rev-vdW-DF2 predicts that monoclinic InGaAlSe3 (Cm, monoclinic) has a reciprocal of the direction-averaged inverse hole effective mass of 0.769 m_e.